Computed values

Calculations on monoclinic LiVO3 with r²SCAN+U, harmonic yield a lowest ω_opt(Γ) (r2SCAN+U, < 0 if imaginary) of -37 cm^-1, a highest Γ-point phonon frequency without LO-TO splitting (r2SCAN+U) of 1007 cm^-1, a r2SCAN+U frequency of the lowest cell-doubling zone-boundary phonon (imaginary modes listed as negative) of -47 cm^-1, an imaginary soft-mode frequency from r2SCAN with a Hubbard U correction (most negative value, 0 if none) of -47 cm^-1 and a maximum phonon frequency (r2SCAN+U) of 1048 cm^-1.

Calculations on Bi5GaSi6O21 (P1) with B3LYP yield a magnetization M of 0.0 μB/atom.

With rev-vdW-DF2, we obtain for AlTe2 (P-3m1) an E_form of -0.2 eV per atom.

With r²SCAN+U, we obtain for CoO(OH) (#62) a crystallographic density Dx of 5.40 g/cm^3 and a decomposition energy ΔEd (compound minus competing phases) of 22 meV/atom. Measurements on CoO(OH) (NaHF2 type, R-3m) find a density of 4.92 g/cm³ (X-ray density, X-ray powder diffraction).

With DFT-r2SCAN, we obtain for Y2Si(AsF6)4F6 (#12) a Wulff area fraction of the main facet family of 58 %, a flatness of the equilibrium crystal shape of 3.13, an elongation of the equilibrium crystal shape of 1.39 and a formation energy of a 5 nm nanoparticle of -2.854 eV per atom.

With DFT-r2SCAN, we obtain for MgPdTeO6(013) surface (#30) an E_surf of 1.4 J m-2.

With DFT-HSE06, we obtain for Ba4O(O2)3 (#99) a volume of 18 A^3/atom.

With DFT-r2SCAN, we obtain for LaSiO3 (P21/c) an E_form of -3.2 eV per atom.